DFT results

crystal & symmetry & case & method & result \\
\hline
cubic Ba$_2$ZrPbO$_6$ & Fm-3m & -1% axial strain in the [111] direction & WC & strain energy 0.918 meV/atom; tension-positive uniaxial stress -1.928 GPa \\
Al4SiC4 & P63mc & +3% uniaxial strain along [1-100] & r2SCAN & strain energy 10.20 meV/atom; tension-positive uniaxial stress 9.573 GPa \\
trigonal dimagnesium silicate & P-3m1 & +1.2% axial strain in the [1-100] direction & r2SCAN & strain energy 0.642 meV/atom; tension-positive uniaxial stress 1.615 GPa \\
tetragonal MgBe$_2$ZnS$_4$ & P-42m & -1% (001) biaxial strain & SOGGA & strain energy 1.249 meV/atom; average of the two in-plane principal stresses (tension taken as positive) -1.103 GPa \\
tetragonal osmium(IV) oxide & P4$_2$/mnm & [110], [001] shear strain component = +5.4% & SevenNet-0 (machine-learned potential) & strain energy 5.551 meV/atom; shearing stress 3.027 GPa \\
tetragonal CuZn$_2$GaTe$_4$ & I-42m & +0.8% (100) biaxial strain & optB88-vdW & strain energy 0.726 meV/atom; average of the two in-plane principal stresses (tension taken as positive) 0.499 GPa \\
L10 iron platinum & P4/mmm & +3% axial strain in the [100] direction & MEAM (force field) & strain energy 5.891 meV/atom; tension-positive uniaxial stress 4.877 GPa \\
Rb2KTlI4 & P2/m & -2.4% uniaxial strain along [100] & rev-vdW-DF2 & strain energy 0.778 meV/atom; tension-positive uniaxial stress -0.214 GPa \\
WO3 & P-421m & +1.5% biaxial strain in the (001) plane, other dimensions held & PBEsol & strain energy 6.913 meV/atom; average of the two in-plane principal stresses (tension taken as positive) 4.980 GPa \\
rhombohedral CdZnSeTe & R3m & +0.8% (10-10) biaxial strain & PET-OMAD-S (machine-learned potential) & strain energy 0.856 meV/atom; average of the two in-plane principal stresses (tension taken as positive) 0.626 GPa \\
rhombohedral Cd$_5$SeTe$_4$ & R3m & -3% (0001) biaxial strain & PET-OMat-S (machine-learned potential) & strain energy 13.45 meV/atom; average of the two in-plane principal stresses (tension taken as positive) -2.106 GPa \\
Cd2HgS2Te & Imm2 & +3% biaxial strain in the (010) plane, other dimensions held & PET-OMat-S (machine-learned potential) & strain energy 16.05 meV/atom; average of the two in-plane principal stresses (tension taken as positive) 2.722 GPa \\
LN-type zinc tin trioxide & - & +2.25% axial strain in the [0001] direction & PBEsol+D3(BJ) & strain energy 3.043 meV/atom; tension-positive uniaxial stress 4.149 GPa \\
tetragonal copper zinc tin sulphide & I-4 & +1.2% (001) biaxial strain & r2SCAN & strain energy 1.527 meV/atom; average of the two in-plane principal stresses (tension taken as positive) 1.012 GPa \\
rhombohedral ScZnAlO$_4$ & R3m & -3.6% axial strain in the [0001] direction & rigid-ion Morse (force field) & strain energy 8.495 meV/atom; tension-positive uniaxial stress -6.953 GPa \\
tetragonal InGa$_2$P$_3$ & I-4m2 & +3% (001) biaxial strain & PET-OMat-S (machine-learned potential) & strain energy 12.90 meV/atom; average of the two in-plane principal stresses (tension taken as positive) 2.986 GPa \\